DFT (r2SCAN) predicts that Cu2ZnGa (Pmmn) has a volume-specific absorption cross-section σ_abs/V of a small sphere in H₂O (400–700 nm) of 13 μm²/μm³ and a volume-specific absorption cross-section σ_abs/V of a small sphere in H₂O (700–1350 nm) of 5.0 μm²/μm³. DFT (r2SCAN) predicts that Ba3Zn2Al4 (C2/m) has a volume-specific absorption cross-section σ_abs/V of a small sphere in H₂O (400–700 nm) of 17 μm²/μm³ and a volume-specific absorption cross-section σ_abs/V of a small sphere in H₂O (700–1350 nm) of 6.7 μm²/μm³. DFT (r2SCAN) gives Y2Ir4ZnSi3 (P-4m2) a volume-specific absorption cross-section σ_abs/V of a small sphere in H₂O (400–700 nm) of 16 μm²/μm³ and a volume-specific absorption cross-section σ_abs/V of a small sphere in H₂O (700–1350 nm) of 5.8 μm²/μm³. DFT (r2SCAN) gives Ba2CuZn3Ga4 (P-4m2) a volume-specific absorption cross-section σ_abs/V of a small sphere in H₂O (400–700 nm) of 19 μm²/μm³ and a volume-specific absorption cross-section σ_abs/V of a small sphere in H₂O (700–1350 nm) of 5.5 μm²/μm³. DFT (r2SCAN) predicts that GdN (Fm-3m) has a volume-specific absorption cross-section σ_abs/V of a small sphere in H₂O (400–700 nm) of 11 μm²/μm³ and a volume-specific absorption cross-section σ_abs/V of a small sphere in H₂O (700–1350 nm) of 4.7 μm²/μm³. DFT (r2SCAN) gives TiCoIrPt (Pmmm) a volume-specific absorption cross-section σ_abs/V of a small sphere in H₂O (400–700 nm) of 6.6 μm²/μm³ and a volume-specific absorption cross-section σ_abs/V of a small sphere in H₂O (700–1350 nm) of 3.4 μm²/μm³. DFT (r2SCAN) predicts that BiMg2IrO8 (Cmmm) has a volume-specific absorption cross-section σ_abs/V of a small sphere in H₂O (400–700 nm) of 18 μm²/μm³ and a volume-specific absorption cross-section σ_abs/V of a small sphere in H₂O (700–1350 nm) of 4.7 μm²/μm³. DFT (r2SCAN) gives La2Pt4Ga5 (Fmmm) a volume-specific absorption cross-section σ_abs/V of a small sphere in H₂O (400–700 nm) of 17 μm²/μm³ and a volume-specific absorption cross-section σ_abs/V of a small sphere in H₂O (700–1350 nm) of 6.9 μm²/μm³. DFT (r2SCAN) predicts that CaCo2AsP (I4mm) has a volume-specific absorption cross-section σ_abs/V of a small sphere in H₂O (400–700 nm) of 21 μm²/μm³ and a volume-specific absorption cross-section σ_abs/V of a small sphere in H₂O (700–1350 nm) of 7.4 μm²/μm³. DFT (r2SCAN) gives Sr6PdPt (R-3) a volume-specific absorption cross-section σ_abs/V of a small sphere in H₂O (400–700 nm) of 55 μm²/μm³ and a volume-specific absorption cross-section σ_abs/V of a small sphere in H₂O (700–1350 nm) of 7.6 μm²/μm³. DFT (r2SCAN) gives Hf4GaC2Bi (P-6m2) a volume-specific absorption cross-section σ_abs/V of a small sphere in H₂O (400–700 nm) of 18 μm²/μm³ and a volume-specific absorption cross-section σ_abs/V of a small sphere in H₂O (700–1350 nm) of 5.2 μm²/μm³. DFT (r2SCAN) predicts that CeZn5 (P6/mmm) has a volume-specific absorption cross-section σ_abs/V of a small sphere in H₂O (400–700 nm) of 14 μm²/μm³ and a volume-specific absorption cross-section σ_abs/V of a small sphere in H₂O (700–1350 nm) of 4.4 μm²/μm³. r²SCAN+rVV10 gives La6CBi2 (Fm-3m) a volume-specific absorption cross-section σ_abs/V of a small sphere in H₂O (400–700 nm) of 14 μm²/μm³ and a volume-specific absorption cross-section σ_abs/V of a small sphere in H₂O (700–1350 nm) of 9.9 μm²/μm³. DFT (r2SCAN) gives BaSr4Al5Sn (P-6m2) a volume-specific absorption cross-section σ_abs/V of a small sphere in H₂O (400–700 nm) of 17 μm²/μm³ and a volume-specific absorption cross-section σ_abs/V of a small sphere in H₂O (700–1350 nm) of 5.3 μm²/μm³. DFT (r2SCAN) gives SrMgAg4In2 (R-3m) a volume-specific absorption cross-section σ_abs/V of a small sphere in H₂O (400–700 nm) of 20 μm²/μm³ and a volume-specific absorption cross-section σ_abs/V of a small sphere in H₂O (700–1350 nm) of 3.2 μm²/μm³. DFT (r2SCAN) predicts that CuZnSeS (R3m) has a volume-specific absorption cross-section σ_abs/V of a small sphere in H₂O (400–700 nm) of 8.6 μm²/μm³ and a volume-specific absorption cross-section σ_abs/V of a small sphere in H₂O (700–1350 nm) of 38 μm²/μm³. DFT (r2SCAN) gives Zr2Ir2Ge (C2/c) a volume-specific absorption cross-section σ_abs/V of a small sphere in H₂O (400–700 nm) of 12 μm²/μm³ and a volume-specific absorption cross-section σ_abs/V of a small sphere in H₂O (700–1350 nm) of 4.8 μm²/μm³. DFT (r2SCAN) gives Ga6Al (P4/mmm) a volume-specific absorption cross-section σ_abs/V of a small sphere in H₂O (400–700 nm) of 2.9 μm²/μm³ and a volume-specific absorption cross-section σ_abs/V of a small sphere in H₂O (700–1350 nm) of 1.1 μm²/μm³. DFT (r2SCAN) predicts that NdAuSb (P63/mmc) has a volume-specific absorption cross-section σ_abs/V of a small sphere in H₂O (400–700 nm) of 14 μm²/μm³ and a volume-specific absorption cross-section σ_abs/V of a small sphere in H₂O (700–1350 nm) of 3.7 μm²/μm³. DFT (r2SCAN) predicts that Pt6AgSn (P4/mmm) has a volume-specific absorption cross-section σ_abs/V of a small sphere in H₂O (400–700 nm) of 14 μm²/μm³ and a volume-specific absorption cross-section σ_abs/V of a small sphere in H₂O (700–1350 nm) of 4.1 μm²/μm³. DFT (r2SCAN) predicts that CaScZrIr2 (I-4m2) has a volume-specific absorption cross-section σ_abs/V of a small sphere in H₂O (400–700 nm) of 15 μm²/μm³ and a volume-specific absorption cross-section σ_abs/V of a small sphere in H₂O (700–1350 nm) of 6.8 μm²/μm³. DFT (r2SCAN) gives La3Au2Ge4 (C2/m) a volume-specific absorption cross-section σ_abs/V of a small sphere in H₂O (400–700 nm) of 15 μm²/μm³ and a volume-specific absorption cross-section σ_abs/V of a small sphere in H₂O (700–1350 nm) of 5.5 μm²/μm³. r²SCAN+rVV10 predicts that La2YScO (P4/mmm) has a volume-specific absorption cross-section σ_abs/V of a small sphere in H₂O (400–700 nm) of 21 μm²/μm³ and a volume-specific absorption cross-section σ_abs/V of a small sphere in H₂O (700–1350 nm) of 5.4 μm²/μm³. DFT (r2SCAN) predicts that SrCaPt2 (P-6m2) has a volume-specific absorption cross-section σ_abs/V of a small sphere in H₂O (400–700 nm) of 18 μm²/μm³ and a volume-specific absorption cross-section σ_abs/V of a small sphere in H₂O (700–1350 nm) of 7.6 μm²/μm³.